K3Nb2AsSe11 (Cc), on the r2SCAN+rVV10 structure; DD-r2SCANH with spin-orbit coupling; theoretical band gap 2.15 eV
Pd-Al compound Pd2Al (Pnma); LAK; unit-cell parameter a 5.554 angstrom; b 4.142 angstrom; unit cell dimension c 7.902 angstrom